Si(110) covered with adsorbed hydrogen, reaction GeCl4(g) + H* → GeCl3* + HCl(g) (exchange with a surface group; the two bonds swap partners) at a surface Si atom, computational cell spanning 1.25 nm^2 by transition-state theory on RPBE//r²SCAN+rVV10 (remark: not checked against measurements) → log10 of the rate of crossing the barrier in s⁻¹ (from the gas at 1 Torr, per free site, 400 °C) -19.5, log10 of the rate of crossing the barrier in s⁻¹ (from the gas at 1 Torr, per free site, 600 °C) -14.4, log10 of the rate of crossing the barrier in s⁻¹ (from the gas at 1 Torr, per free site, 800 °C) -11.1, log10 of the rate of crossing the barrier in s⁻¹ (from the gas at 1 Torr, per free site, 1000 °C) -8.9